Computed values

A neutral P-site vacancy (site 3 of 3) in In4P3Sb (R3m, No. 160) (supercell of 32 atoms) was studied in r²SCAN+D3(BJ) (remark: doubtful), where its net spin moment of the cell equals 0.481 μB and its largest spin moment on one atom equals 0.077 μB.

P on the Se site (next to 3 Cd and 3 Pb) in CdPb4Se2Te3 (Cm, No. 8) (1 in every 6 substituted) was studied in PBEsol, where its substitution energy equals 1.64 eV.